Computed values

| formula | symmetry | case | theory | calculated electronic band gap [eV] |
|---|---|---|---|---|
| IrPSe | P2_13 | - | HSEsol+SOC | 2.11 |
| ordered Si0.5Ge0.5O2 | Cc | +1.6% biaxial strain in the (001) plane, other dimensions held | r2SCAN0 | 7.76 |
| ordered MoSe0.5Te1.5 | Pm | +3% uniaxial strain along [100], other dimensions held | HSE06+D3(BJ) | 0.00 |
| BaAg2TiF8 | P2/m | - | DFT (LDA) | 1.90 |
| NaMgAsO4 | I-4 | at 10 GPa | HISS | 7.34 |
| V2MoO8 | Cmm2 | -2.25% uniaxial strain along [010], other dimensions held | TASK | 1.63 |
| SrYAgSe3 | C2/m | - | DSH | 1.99 |
| ZrSeTe | P-3m1 | - | r2SCAN+D3(BJ) | 0.00 |